DFT results

We ran PBE on rhombohedral BiRuO3 in R3c (-2.4% biaxial strain parallel to (0001)) and found that its DOS near EF (about ±0.2 eV) is 0.773 states/eV per atom, its strain energy per atom is 11.29 meV/atom and its average of the two in-plane principal stresses (tension taken as positive) is -4.962 GPa.
We ran HSE06 on Zn5S3Se2 in R3m (at 2 GPa) and found that its calculated VBM–CBM gap is 2.85 eV.
When rhombohedral Li2MgMn3O8 in R-3m (-2.4% biaxial (0001) strain at constant perpendicular cell length) is calculated with PBE, the average distance from each atom to its closest neighbor is 1.903 Å, the minimum distance from Mg to its nearest neighbors is 2.043 Å and the longest Mg–neighbour distance in the first coordination sphere is 2.043 Å.
When monoclinic PtPdNi2 in Cm (spin-paired calculation) is calculated with LDA, the DOS near EF (about ±0.2 eV) is 2.393 states/eV per atom and the average Fermi velocity is 1.893 10⁵ m/s.
When tetragonal TeMoO6 in P4mm is calculated with PBEsol, the K0 is 181 GPa.
We ran HSE06@PBE on LiSiNO in Pca21 and found that its calculated direct band gap is 6.857 eV.
When rhombohedral GeBiSbTe4 in R3m (+1.6% biaxial strain parallel to (0001)) is calculated with rVV10, the out-of-plane strain ε⊥ for the (0001) orientation is -1.710 %.
When Sc2InGaO6 in P-3m1 (+1.6% biaxial strain in the (0001) plane, other dimensions held) is calculated with PW91, the directionally averaged hole effective mass (harmonic mean) is 0.649 m_e.